DFT results

| formula | space group | system | theory | remark | result |
|---|---|---|---|---|---|
| Hg2Cd3Te5 | R3m | +2% biaxial strain in the (11-20) plane | r2SCAN | doubtful: the gap is so narrow that the bands may be crossed or inverted | calculated band gap 0.1 eV |
| Zn4SnSiO8 | P3m1 | - | rigid-ion Morse (force field) | - | V/N 11 Å3/atom |